Calculated properties

* Pt4Al4Si3 (P-43m): r2SCAN, for the best-conducting or the mean polarisation (remark: above a zero of ε1 at 3.21 eV that is too damped to count) energy of the lowest plasmon for the best-conducting or the mean polarisation 18.21 eV
* Nb6RuPd (Pm-3), wavelength: 633, thickness: 10: r2SCAN, for the best-conducting or the mean polarisation energy of the lowest plasmon for the best-conducting or the mean polarisation 10.80 eV
* ThSbN (I4/mmm): r2SCAN+rVV10, for the best-conducting or the mean polarisation energy of the lowest plasmon for the best-conducting or the mean polarisation 10.97 eV
* ZrTiNi2H6 (Amm2): r2SCAN+rVV10, for the best-conducting or the mean polarisation energy of the lowest plasmon for the best-conducting or the mean polarisation 19.79 eV
* CaIn5N2 (P-3m1), wavelength: 633, thickness: 10: r2SCAN+rVV10, for the best-conducting or the mean polarisation energy of the lowest plasmon for the best-conducting or the mean polarisation 12.35 eV
* AcTe3S (P4/nmm): r2SCAN+rVV10, for the best-conducting or the mean polarisation energy of the lowest plasmon for the best-conducting or the mean polarisation 13.09 eV
* ScPtSi (Pnma): r2SCAN, for the best-conducting or the mean polarisation energy of the lowest plasmon for the best-conducting or the mean polarisation 17.83 eV
* ZrSiO (P4/nmm): r2SCAN, for the best-conducting or the mean polarisation energy of the lowest plasmon for the best-conducting or the mean polarisation 1.64 eV
* Tl2Ba2CuO6 (I4/mmm), wavelength: 633, thickness: 200: PBEsol, for the best-conducting or the mean polarisation energy of the lowest plasmon for the best-conducting or the mean polarisation 1.18 eV, photon energy at which transitions between bands give an ε2 of 1 for the best-conducting or the mean polarisation 0.90 eV
* TaTeS (P3m1): r2SCAN+rVV10, for the best-conducting or the mean polarisation energy of the lowest plasmon for the best-conducting or the mean polarisation 20.15 eV
* Zr3Be2C4 (R-3m): r2SCAN+rVV10, for the best-conducting or the mean polarisation energy of the lowest plasmon for the best-conducting or the mean polarisation 20.42 eV
* SrPtP (P-6m2), wavelength: 633, thickness: 10: r2SCAN, for the best-conducting or the mean polarisation energy of the lowest plasmon for the best-conducting or the mean polarisation 1.08 eV, photon energy at which transitions between bands give an ε2 of 1 for the best-conducting or the mean polarisation 1.06 eV
* Ba2Hg2As (R-3m): r2SCAN, for the best-conducting or the mean polarisation energy of the lowest plasmon for the best-conducting or the mean polarisation 0.70 eV
* NbZn2Al (P4/mmm): r2SCAN, for the best-conducting or the mean polarisation (remark: above a zero of ε1 at 1.16 eV that is too damped to count) energy of the lowest plasmon for the best-conducting or the mean polarisation 16.62 eV
* NaBiNb2S4 (R-3m), wavelength: 633, thickness: 10: r2SCAN, for the best-conducting or the mean polarisation energy of the lowest plasmon for the best-conducting or the mean polarisation 4.01 eV, photon energy at which transitions between bands give an ε2 of 1 for the best-conducting or the mean polarisation 0.43 eV
* Sc3TaC2 (R-3m): r2SCAN, for the best-conducting or the mean polarisation (remark: above a zero of ε1 at 1.08 eV that is too damped to count) energy of the lowest plasmon for the best-conducting or the mean polarisation 16.35 eV
* AlB2-type ZrB2: r2SCAN, for the best-conducting or the mean polarisation energy of the lowest plasmon for the best-conducting or the mean polarisation 20.82 eV
* LiTiNi2 (Fm-3m): r2SCAN, for the best-conducting or the mean polarisation (remark: above a zero of ε1 at 1.50 eV that is too damped to count) energy of the lowest plasmon for the best-conducting or the mean polarisation 9.66 eV
* Cs2BiSe6 (R-3): r2SCAN+rVV10, for the best-conducting or the mean polarisation (remark: above a zero of ε1 at 1.12 eV that is too damped to count) energy of the lowest plasmon for the best-conducting or the mean polarisation 11.22 eV
* TlBa2PbO6 (Fm-3m), wavelength: 633, thickness: 200: PBEsol, for the best-conducting or the mean polarisation energy of the lowest plasmon for the best-conducting or the mean polarisation 1.86 eV
* PtBeSi (Pnma), wavelength: 633, thickness: 10: PBE, for the best-conducting or the mean polarisation energy of the lowest plasmon for the best-conducting or the mean polarisation 20.99 eV
* YNbCo2Ge2Si2 (Immm), wavelength: 633, thickness: 10: r2SCAN, for the best-conducting or the mean polarisation energy of the lowest plasmon for the best-conducting or the mean polarisation 18.73 eV
* BaCuTe2 (P4/nmm), wavelength: 633, thickness: 10: r2SCAN, for the best-conducting or the mean polarisation energy of the lowest plasmon for the best-conducting or the mean polarisation 13.13 eV
* CaAu3Ge (P4/nmm): r2SCAN, for the best-conducting or the mean polarisation energy of the lowest plasmon for the best-conducting or the mean polarisation 11.06 eV
* CaMgPt2 (P4/mmm): r2SCAN, for the best-conducting or the mean polarisation energy of the lowest plasmon for the best-conducting or the mean polarisation 8.24 eV
* Pd4HgPb7 (P-43m): r2SCAN, for the best-conducting or the mean polarisation energy of the lowest plasmon for the best-conducting or the mean polarisation 11.79 eV
* BaMgGa3 (I-4m2): r2SCAN, for the best-conducting or the mean polarisation (remark: above a zero of ε1 at 1.10 eV that is too damped to count) energy of the lowest plasmon for the best-conducting or the mean polarisation 11.69 eV
* RuZnSn4 (I4/mcm): r2SCAN, for the best-conducting or the mean polarisation energy of the lowest plasmon for the best-conducting or the mean polarisation 14.12 eV
* CaPd3B (Pm-3m): r2SCAN, for the best-conducting or the mean polarisation energy of the lowest plasmon for the best-conducting or the mean polarisation 12.10 eV
* ZrNiAl-type HfRuP: r2SCAN, for the best-conducting or the mean polarisation energy of the lowest plasmon for the best-conducting or the mean polarisation 21.82 eV
* Lu2Pd2In (P4/mbm): r2SCAN, for the best-conducting or the mean polarisation energy of the lowest plasmon for the best-conducting or the mean polarisation 13.47 eV
* Sc2Au2Sn (P4/mbm): r2SCAN, for the best-conducting or the mean polarisation (remark: above a zero of ε1 at 4.73 eV that is too damped to count) energy of the lowest plasmon for the best-conducting or the mean polarisation 12.54 eV